DFT results

Pb(OH)I (Pnma); r²SCAN; D_calc 6.59 g/cm3; energy relative to the most stable decomposition products -33 meV atom⁻¹; cohesion energy 3.36 eV atom⁻¹; vs lab value: density 6.827 g/cm³ (iodolaurionite, single crystal, 288 K, specific gravity)
GaMoF6 (R-3); r²SCAN+U (remark: the magnetic order is undecided); net spin moment 0.38 μB per atom
SrCo2Ga3 (Cmcm); r²SCAN; net spin moment 0.00 μB per atom
RbK2Ag3As2 (R-3m); perturbation theory (r²SCAN); ε_inf specified in the AMSET settings 7.3
Ho5S4 (R-3m); r²SCAN; D_calc 7.94 g/cm3; total DOS at the Fermi energy 0.52 per eV per atom
BaIn2Al2 (I4/mmm); r²SCAN; D_calc 5.25 g/cm3; energy relative to the most stable decomposition products 7 meV atom⁻¹; cohesion energy 3.19 eV atom⁻¹; total DOS at the Fermi energy 0.20 per eV per atom
In2TeS4 (I4/m); r²SCAN; formation energy -0.51 eV atom⁻¹
Sr2CaSb2 (Ibam); r²SCAN+rVV10; maximum directional lattice thermal conductivity at 300 K from the Boltzmann transport equation with r2SCAN 2.22 W m-1 K-1
CuAu-ordered Ga2SbAs; HSE06; calculated smallest direct gap 0.66 eV; calculated band gap with SOC 0.46 eV; vs lab value: GaAs0.5Sb0.5 (alloy, F-43m): band gap 0.81 eV
Nb2Cr3Al (R-3m); r²SCAN; shear modulus G 94 GPa; modulus of elasticity in tension 247 GPa
LiCa3Zr3TaO12 (P21); an optimally tuned hybrid (PBE-based); short-range HFX fraction αSR (tuned) 26.9 %; spread of the WF selected for tuning 1.14 Å²
CdZn2Te3 (Cc); r²SCAN; shear modulus G 21 GPa; modulus of elasticity in tension 54 GPa